Simulation summary

compound & system & theory & remark & highest occupied level of the slab's upper half (relative to vacuum) [eV] & lowest unoccupied level of the slab's upper half (relative to vacuum) [eV] \\
\hline
Ge(111), with one H on each top Ge atom, after adsorbing 1.6 HF per nm² & 1.25 nm² cell & HSE06//r2SCAN+rVV10 & a rebuilt layer, which a real surface needn't reach; r2SCAN+rVV10 missed its lab check on level shifts & -5.31 & -4.10 \\